First-principles data

Q: What does HSE06 give for V migration by the interstitial mechanism in monoclinic HfO2 (P21/c) (path: the lowest for long-range travel along one line, charge +2) (remark: a rival form or path lies close; the supercell may bias an open shell's anisotropy; not checked against measurements)?
A: The lowest principal value of the saddle's elastic dipole less the ground state's orientation average (positive if it expands the crystal) is 2.5 eV, the middle principal value of the saddle's elastic dipole less the ground state's orientation average (positive if it expands the crystal) is 7.5 eV and the highest principal value of the saddle's elastic dipole less the ground state's orientation average (positive if it expands the crystal) is 26.4 eV.